[SG4] Ta-Ir compound Ta9Ir [C2/m]: average volume per atom = 17.2 Å^3/atom
[PBEsol] Hf2Zr2C3O [R-3m], at p = 5 GPa: average volume per atom = 12.1 Å^3/atom